First-principles data

According to WC, Na₂CAs₂ (I4/mmm) has a computed lowest direct band-gap energy E_dir of 0.854 eV.
At the r2SCAN level, Pb₄SnS₂Se₃ (R3m) shows a computed lowest direct band-gap energy E_dir of 0.425 eV.